crystal; symmetry; system; method; remark; result
β-Si3N4; P6_3/m; tin-for-silicon substitution (Sn_Si), orientationally averaged, 1×10²⁰ cm⁻³ defects in the -2 charge state, Sn displaced on relaxation into an interstitial–vacancy-like pair, without phonon–carrier scattering; HSE06 (partly with r2SCAN force constants) + T-matrix and Boltzmann transport; "the same calculation in r2SCAN missed its lab check on dopants that give free carriers; the defect's scattering is probably a little low; this method makes the pure crystal's conductivity far too high"; "k_L (T = 300 K, boundary scattering length 20 nm) 15.9 W m⁻¹ K⁻¹; k_L (T = 300 K, boundary scattering length 100 nm) 27.4 W m⁻¹ K⁻¹; k_L (T = 300 K, boundary scattering length 1000 nm) 40.8 W m⁻¹ K⁻¹"
zinc-blende InAs; F-43m; Sn on In's site, charge +1, no free-carrier scattering, 1e20 defects/cm³; PBEsol (partly with r2SCAN force constants) + T-matrix and Boltzmann transport; "the same calculation in r2SCAN missed its lab check on dopants that give free carriers; the defect's scattering is probably a little low; the host's gap nearly or wholly closes in this functional"; "k_L (T = 300 K, boundary scattering length 20 nm) 3.01 W m⁻¹ K⁻¹; k_L (T = 300 K, boundary scattering length 100 nm) 6.41 W m⁻¹ K⁻¹; k_L (T = 300 K, boundary scattering length 1000 nm) 12.8 W m⁻¹ K⁻¹"
3C-SiC; F-43m; germanium-for-carbon substitution (Ge_C), zero net charge; HSE06 (partly with r2SCAN force constants) + T-matrix and Boltzmann transport; "the same calculation in r2SCAN missed its lab check; may not be converged in the phonon mesh; rough, as it's largely extrapolated to long waves"; phononic thermal conductivity at 300 K with 1 × 10²¹ defects per cubic centimetre 87.5 W m⁻¹ K⁻¹
zincblende InP; -; platinum-for-indium substitution (Pt_In), charge state -1, free-carrier scattering neglected, defect concentration 1 × 10²⁰ cm⁻³; HSE06 (partly with r2SCAN force constants) + T-matrix and Boltzmann transport; "the same calculation in r2SCAN missed its lab check on dopants that give free carriers; rough, as its electronic state depends on the k-points; the force constants are rough"; phonon thermal conductivity at 300 K with the defect's mass mismatch but unchanged force constants 34.4 W m⁻¹ K⁻¹
ZnInGaO4; R3m; B on Ga's site, ordered model, charge +2, B relaxed off the site, no free-carrier scattering, 1e20 defects/cm³; PBEsol (partly with r2SCAN force constants) + T-matrix and Boltzmann transport; "the same calculation in r2SCAN missed its lab check on dopants that give free carriers; the defect's scattering is probably a little low; the real, disordered material conducts heat much less well"; "lattice thermal conductivity perpendicular to the c axis at 300 K 16.5 W m⁻¹ K⁻¹; phonon thermal conductivity parallel to the c-axis at T = 300 K 14.1 W m⁻¹ K⁻¹"
2H-AlN; -; tantalum-for-aluminum substitution (Ta_Al), zero charge, 2 unpaired e⁻, directional avg.; PBEsol (partly with r2SCAN force constants) + T-matrix and Boltzmann transport; "the same calculation in r2SCAN missed its lab check; leaves out scattering by the defect's spin or reorientation"; "lattice contribution to the thermal conductivity at 300 K with 1 × 10¹⁷ defects per cm³ 309 W m⁻¹ K⁻¹; 300 K lattice thermal conductivity at a defect density of 1E18 cm-3 287 W m⁻¹ K⁻¹; phonon contribution to the thermal conductivity at 300 K with 1 × 10¹⁹ defects per cm³ 215 W m⁻¹ K⁻¹; lattice thermal conductivity at 300 K for a defect concentration of 1 × 10²⁰ cm⁻³ 94.7 W m⁻¹ K⁻¹; phononic thermal conductivity at 300 K with 1 × 10²¹ defects per cubic centimetre 24.6 W m⁻¹ K⁻¹"
bixbyite In2O3; Ia-3; Sr on In's site, S6-symmetric In site, charge -1, no free-carrier scattering; r2SCAN + T-matrix and Boltzmann transport; "this method missed its lab check on dopants that give free carriers; the defect's scattering is probably a little low"; "lattice contribution to the thermal conductivity at 300 K with 1 × 10¹⁷ defects per cm³ 13.4 W m⁻¹ K⁻¹; 300 K lattice thermal conductivity at a defect density of 1E18 cm-3 13.4 W m⁻¹ K⁻¹; phonon contribution to the thermal conductivity at 300 K with 1 × 10¹⁹ defects per cm³ 13.2 W m⁻¹ K⁻¹; lattice thermal conductivity at 300 K for a defect concentration of 1 × 10²⁰ cm⁻³ 12.1 W m⁻¹ K⁻¹; phononic thermal conductivity at 300 K with 1 × 10²¹ defects per cubic centimetre 8.95 W m⁻¹ K⁻¹"
α-Al2O3; R-3c; Br on O's site, charge +1, no free-carrier scattering, 1e20 defects/cm³, averaged over directions; HSE06 (partly with r2SCAN force constants) + T-matrix and Boltzmann transport; "the same calculation in r2SCAN missed its lab check on dopants that give free carriers; the defect's scattering is probably a little low"; "k_L (T = 300 K, boundary scattering length 20 nm) 10.4 W m⁻¹ K⁻¹; k_L (T = 300 K, boundary scattering length 100 nm) 15.8 W m⁻¹ K⁻¹; k_L (T = 300 K, boundary scattering length 1000 nm) 22.7 W m⁻¹ K⁻¹"
beta-Ga2O3; -; arsenic-for-oxygen substitution (As_O), 3-fold O site (bonded to 2 tetrahedral Ga), q = -1, off-site As, without phonon–carrier scattering, defect density 1e20 cm⁻³, orientational average; HSE06 (partly with r2SCAN force constants) + T-matrix and Boltzmann transport; "the same calculation in r2SCAN missed its lab check on dopants that give free carriers; the defect's scattering is probably a little low"; lattice thermal conductivity κ_L at 300 K including only the force-constant perturbation of the defect 12.6 W m⁻¹ K⁻¹
zinc-blende GeSi; F-43m; Cr on Si's site, ordered model, neutral, 2 unpaired electrons, 1e20 defects/cm³; r2SCAN + T-matrix and Boltzmann transport; "this method missed its lab check; leaves out scattering by the defect's spin or reorientation; the real, disordered material conducts heat much less well"; "phonon thermal conductivity at 300 K with the defect's mass mismatch but unchanged force constants 112 W m⁻¹ K⁻¹; lattice thermal conductivity κ_L at 300 K including only the force-constant perturbation of the defect 53.4 W m⁻¹ K⁻¹"
rocksalt MgO; -; phosphorus-for-magnesium substitution (P_Mg), defects of charge +1, ignoring scattering from mobile carriers; PBEsol (partly with r2SCAN force constants) + T-matrix and Boltzmann transport; "the same calculation in r2SCAN missed its lab check on dopants that give free carriers; the defect's scattering is probably a little low"; "lattice contribution to the thermal conductivity at 300 K with 1 × 10¹⁷ defects per cm³ 54.2 W m⁻¹ K⁻¹; 300 K lattice thermal conductivity at a defect density of 1E18 cm-3 54.0 W m⁻¹ K⁻¹; phonon contribution to the thermal conductivity at 300 K with 1 × 10¹⁹ defects per cm³ 52.2 W m⁻¹ K⁻¹; lattice thermal conductivity at 300 K for a defect concentration of 1 × 10²⁰ cm⁻³ 41.0 W m⁻¹ K⁻¹; phononic thermal conductivity at 300 K with 1 × 10²¹ defects per cubic centimetre 21.9 W m⁻¹ K⁻¹"
cubic GaAs; -; germanium-for-arsenic substitution (Ge_As), charge state -1, free-carrier scattering neglected, defect concentration 1 × 10²⁰ cm⁻³; r2SCAN + T-matrix and Boltzmann transport; "this method missed its lab check on dopants that give free carriers; the change in the bonds probably reaches beyond the atoms calculated"; phonon thermal conductivity at 300 K with the defect's mass mismatch but unchanged force constants 42.6 W m⁻¹ K⁻¹